Task: estimate the HSE12 result for BaAg2GeS3Se (P21, No. 4) (under biaxial strain of -3% in the (100) plane).
Answer: theoretical band-gap energy 1.93 eV

Task: estimate the AK13 result for InAl3PAs3 (Pmm2, No. 25).
Answer: theoretical band-gap energy 2.48 eV

Task: estimate the AM05 result for CaLa2O4 (Fd-3m).
Answer: theoretical band-gap energy 3.83 eV

Q: What does DFT-HSE06 give for Sn2Si2CGe3 (Cmm2, No. 35) (strained +1.5% in shear between [001] and [010])?
A: The theoretical band-gap energy is 0.00 eV.